Calculated properties

According to GGA-PBE, Al4P3As (P-4m2) (+0.75% biaxial strain in the (001) plane) has an energy relative to the unstrained cell of 0.874 meV/atom and a mean in-plane stress, positive in tension of 0.897 GPa.
According to Stillinger-Weber (force field), Cd₆S₃SeTe₂ (P3m1) (+1.5% axial strain in the [112̄0] direction) has an energy relative to the unstrained cell of 1.366 meV/atom and a uniaxial stress, positive in tension of 1.062 GPa.
According to rVV10, Mo₃Se₂Te₆W (P3m1) (+2.4% equibiaxial strain in (0001), other strain components zero) has an energy relative to the unstrained cell of 13.69 meV/atom and a mean in-plane stress, positive in tension of 3.431 GPa.
According to PBE+D3(BJ), AlAs₂Ga (P3m1) (-2.4% equibiaxial strain in (0001), other strain components zero) has an energy relative to the unstrained cell of 15.71 meV/atom and a mean in-plane stress, positive in tension of -4.742 GPa.
At the MACE-MPA-0 (machine-learned potential) level, rock-salt RbH (Fm-3m) (-3% biaxial strain in the (001) plane, other dimensions held) shows an energy relative to the unstrained cell of 7.581 meV/atom and a mean in-plane stress, positive in tension of -1.671 GPa.
At the PET-OMat-S+D3(BJ) (machine-learned potential) level, LiSbS2 (R-3m) (+2% uniaxial strain along [11-20]) shows an energy relative to the unstrained cell of 1.840 meV/atom and a uniaxial stress, positive in tension of 1.531 GPa.
At the GGA-PBEsol level, HfN₅Nb₂Zr₂ (Cm) (-1.5% axial strain in the [010] direction) (remark: doubtful) shows an energy relative to the unstrained cell of 3.323 meV/atom.
At the SevenNet-0 (machine-learned potential) level, C₄Sn₃Zr (P4̄3m) (under uniaxial strain of +1.5% in the [001] direction, other dimensions fixed) shows an energy relative to the unstrained cell of 2.306 meV/atom and a uniaxial stress, positive in tension of 2.974 GPa.
At the MACE-MPA-0+D3(BJ) (machine-learned potential) level, Mo₂SSe₃ (Pmn2₁) ((001) biaxial strain, ε = -0.8%) shows an energy relative to the unstrained cell of 1.951 meV/atom and a mean in-plane stress, positive in tension of -1.996 GPa.
According to r2SCAN+D4, Ag₂GaInTe₄ (Fmm2) (+3.6% axial strain in the [010] direction) has an energy relative to the unstrained cell of 5.663 meV/atom and a uniaxial stress, positive in tension of 1.560 GPa.
At the SevenNet-l3i5 (machine-learned potential) level, CeHf₃Si₄ (Pm) (under uniaxial strain of +1% in the [100] direction, other dimensions fixed) shows an energy relative to the unstrained cell of 1.257 meV/atom and a uniaxial stress, positive in tension of 2.157 GPa.
At the rigid-ion Morse (force field) level, zirconium germanate (Pmn2₁) ((100) biaxial strain, ε = -1.5%) shows an energy relative to the unstrained cell of 7.550 meV/atom and a mean in-plane stress, positive in tension of -7.418 GPa.
According to GGA-PBEsol, In3Ga2P3As2 (Imm2) (-0.5% biaxial strain in the (001) plane) has an energy relative to the unstrained cell of 0.402 meV/atom and a mean in-plane stress, positive in tension of -0.490 GPa.
According to PET-OMat-S+D3(BJ) (machine-learned potential), GaIn₃Se₄ (Cm) (+1.2% axial strain in the [010] direction) has an energy relative to the unstrained cell of 0.712 meV/atom and a uniaxial stress, positive in tension of 0.661 GPa.
At the revPBE+D3(BJ) level, Cd₄Hg₂S₅Se (P3m1) ((112̄0) biaxial strain, ε = +1.5%) (remark: doubtful: it includes the strain energy of another functional's geometry) shows an energy relative to the unstrained cell of 1.330 meV/atom.
At the PET-OMat-S (machine-learned potential) level, Bi₂LaNd (R3̄m) ((0001) biaxial strain, ε = -1.5%) shows an energy relative to the unstrained cell of 2.990 meV/atom and a mean in-plane stress, positive in tension of -0.897 GPa.